DFT results

SOGGA run on GaNaSe₂ (I4̄2d, #122) finished: Γ-point frequency of the computational cell's topmost phonon branch = 258.9 cm-1
GGA-PBEsol run on ordered HfAs₀.₅P₀.₅ (P6₃/mmc, #194), (112̄0) surface plane, film thickness 3.7 Å finished: average DOS within approximately ±0.2 eV of the Fermi level = 0.494 states/eV per atom